Calculated properties

Q: What does HSE06 on r²SCAN+rVV10 geometries give for a free-standing (110) film of 6 cation layers cut from tetragonal (P42/nmc) HfO2 (indexed on a 3.6 × 3.6 × 5.2 Å cell, with 2 HF taken up on each face per 26 Å² cell) (remark: not checked against measurements; it may have no barrier to the lower form; sensitive to the arrangement of H; only metastable; the k-mesh can miss a band edge)?
A: The electron affinity (from the bulk band edge, mean of both faces) is 1.99 eV.

Q: What does r²SCAN+rVV10 give for a free-standing (001) slab of antipolar orthorhombic (Pbca) ZrO2 with 6 cation layers (indexed with a = 10.1 Å, b = 5.3 Å, c = 5.1 Å, no adsorbates) (remark: not checked against measurements; the k-mesh can miss a band edge)?
A: The electron affinity (from the bulk band edge, mean of both faces) is 2.86 eV.

Task: estimate the one-shot HSE06 on r²SCAN+rVV10 orbitals and geometries result for a freestanding (001) film of orthorhombic TiO2 (brookite, space group Pbca) with a thickness of 6 cation layers (indexed with a = 9.2 Å, b = 5.4 Å, c = 5.1 Å, no adsorbates) (remark: not checked against measurements; one-shot gaps come out too wide in this compound; the k-mesh can miss a band edge).
Answer: electron affinity (from the bulk band edge, mean of both faces) 3.92 eV

Task: estimate the one-shot HSE06 on r²SCAN+rVV10 orbitals and geometries result for a free-standing Hf0.5Zr0.5O2 slab (parent phase: polar orthorhombic Pca21, orientation: (110), cation layers: 8) (polar along c, Hf and Zr ordered in alternate layers, after adsorption of 2 H2O on each face of the 37 Å² cell) (remark: not checked against measurements; sensitive to the arrangement of H; the k-mesh can miss a band edge).
Answer: electron affinity (from the bulk band edge, face with the higher vacuum level) 1.73 eV and electron affinity (from the bulk band edge, face with the lower vacuum level) 1.61 eV